Crystal & Symmetry & Case & measured & Theory & Remark & Result \\
\hline
W$_6$Al$_2$GaC$_3$ & Cm & - & - & GGA-PBEsol & - & volume 13 Å³ per atom \\
SrAg$_2$PbCl$_6$ & R$\bar{3}$ & - & - & HSE & - & calculated band gap 4.6 eV \\
fcc Cu & - & - & plasma energy 8.7 eV (Drude fit with constant interband permittivity) & GGA-PBEsol & - & density of states within about 0.2 eV of the Fermi level 0.298 states/eV per atom; mean Fermi velocity 10.87 10⁵ m/s; Drude plasma energy (mean over directions) 9.086 eV; resistivity times mean free path, ρλ (mean over directions) 6.515 10⁻¹⁶ Ω m² \\
Ba$_2$Al & I4/mmm & - & - & PET-MAD-S 1.6 (machine-learned potential) & - & elastic constant C44 7.79 GPa; Poisson's ratio (Hill average) 0.201; longitudinal speed of sound in a polycrystal 2.430 km/s; transverse speed of sound in a polycrystal 1.487 km/s; elastic Debye temperature 137.5 K \\
Sc2InAlN4 & P4mm & +2.25% biaxial strain in the (001) plane & - & TPSSh & - & calculated band gap 1.0 eV \\
Rh2O3(II)-type Ga$_2$O$_3$ & - & under biaxial strain of -0.5% in the (010) plane & unstrained Ga2O3 (β, C2/m): smallest direct gap 4.9 eV (ARPES) & GGA-PBEsol & - & calculated smallest direct gap 2.629 eV \\
RbKAuSb & P2$_1$/m & lattice fixed to that of RbKAuAs & - & DD-RSH-CAM & - & calculated band gap 1.9 eV \\
CuNiGe$_3$O$_8$ & Cm & under biaxial strain of -1.5% in the (100) plane & - & vdW-DF-C09 & - & net moment 0.2 μB per atom \\
PbSnSSe & P2/m & - & - & GAM & - & energy of formation -0.4 eV per atom \\
CaY$_2$InC & P4/mmm & - & - & OFR2 & - & energy of formation -0.5 eV per atom \\
Nb$_2$Mn & I4/mmm & - & - & GGA-PBEsol & - & bulk modulus 216 GPa \\
Ba$_2$LaTaO$_6$ & R$\bar{3}$ & - & - & HSE & - & calculated smallest direct gap 5.298 eV \\
ordered Ba$_{0.25}$Ca$_{0.75}$Si$_2$ & R32 & - & - & SCAN & doubtful: it includes the strain energy of another functional's geometry & energy of formation -0.3 eV per atom \\
PdNi$_4$AlP & P4/mmm & - & - & rVV10 & - & density of states within about 0.2 eV of the Fermi level 0.209 states/eV per atom \\
Ca2CdWO6 & R3 & - & - & HSE & - & calculated band gap 4.7 eV \\
ScBiSbInO$_6$ & R3 & under 6 GPa pressure & - & GGA-PBEsol & - & static permittivity 36 \\
HgAsP & R3m & - & - & PBE0 & doubtful: it relaxed to a cell whose proportions differ from the given one's by over 8% & volume 27 Å³ per atom \\
Au$_3$Al & P6$_3$/mmc & - & - & r²SCAN & - & density 15.31 g/cm³; mean distance to the nearest neighbour 2.823 Å; lattice constant a 5.797 Å; lattice constant c 4.605 Å; mean distance from the Au site to its 12 nearest neighbours 2.877 Å \\
ferroelectric LiNbO$_3$ & R3c & - & band gap 4.0 eV (approximate value) & TM & - & calculated band gap 3.7 eV \\
LiHfNO & Pmmn & - & - & BLYP & - & mean electron mass 0.64 electron masses \\
ZrGeSb & P4/nmm & ε = +2% along [001], all other strain components zero & - & HISS & - & density of states within about 0.2 eV of the Fermi level 0.275 states/eV per atom; energy relative to the unstrained cell 5.880 meV/atom; uniaxial stress, positive in tension 4.521 GPa \\
Hg8Se3Te5 & P3m1 & - & - & GGA-PBEsol & without LO-TO splitting & top optical phonon 163 cm⁻¹ \\
Ca$_3$Al$_4$Cd$_2$ & P$\bar{6}$2m & - & - & HSE & doubtful: it includes the strain energy of another functional's geometry & energy of formation -0.2 eV per atom \\
SrMgIn$_4$Pd$_2$ & Immm & - & - & optB88-vdW & doubtful: it includes the strain energy of another functional's geometry & energy of mixing from SrMg5Pd2 and SrIn5Pd2 in the Immm structure -62.30 meV/atom \\